DFT results

the reaction CH2CHCHCH2O* + O* → CH2CHCHCHO* + OH* on Ir(211) / optB88-vdW//rev-vdW-DF2 (remark: not checked against measurements) / energy of reaction with all species adsorbed separately -0.31 eV
bare TiSi2(001) in the C54 phase, reaction Mo(MeCp)(CO)2(NO) → O* + C8H7MoNO2* (Mo(MeCp)(CO)2(NO) = dicarbonyl(methylcyclopentadienyl)(nitrosyl)molybdenum), 1.57 nm² supercell / rev-vdW-DF2//r2SCAN+rVV10 (remark: not checked against measurements; other bonds change too; the slab has a lower form) / ΔE_rxn (separated reactants → adsorbed products, surface annealed) -6.78 eV
CH2CHCH* dissociation to CHCHCH* + H* on the NiSi(111) surface exposing both Ni and Si / RPBE//rev-vdW-DF2 (remark: not checked against measurements) / energy of reaction with all species adsorbed separately -0.31 eV
bond scission of adsorbed MoO(OH) that gives MoO2* and H* on molybdenum (321) / rev-vdW-DF2 (remark: this method puts whole depositions too far uphill) / energy of reaction with all species adsorbed separately -1.37 eV
reaction Ru(dmbd)(CO)3* → Ru(CH3C(CH)C(CH2)CH3)(CO)3* + H* on Ru(10-11), dmbd: 2,3-dimethylbutadiene / optB88-vdW//rev-vdW-DF2 (remark: this method puts whole depositions too far uphill) / energy of reaction with all species adsorbed separately -0.48 eV
the reaction Rh(CH2CHCH2)(CO)* → Rh(CH2CHCH2)* + CO* on Al/Rh-terminated RhAl(110) / r2SCAN+rVV10//rev-vdW-DF2 (remark: this method puts whole depositions too far uphill) / energy of reaction with all species adsorbed separately 0.35 eV
otherwise H-terminated Si(110), reaction SiH2Cl* + H* → SiH2* + HCl(g) (elimination from an adsorbed fragment; the group's Cl leaves with the other site's H, and its Si atom bonds to that site) at two bonded surface atoms (Si-SiH2Cl and Si-H), 1.25 nm² surface cell / r2SCAN+rVV10 (remark: not checked against measurements) / overall reaction energy, products separated 2.48 eV / reaction energy with products still adsorbed 2.28 eV / product desorption energy 0.20 eV
bond scission of adsorbed BH2F that gives BHF* and H* on rhodium (111) / r2SCAN+rVV10//rev-vdW-DF2 (remark: not checked against measurements; the slab's lower magnetic state isn't used) / energy of reaction with all species adsorbed separately -1.44 eV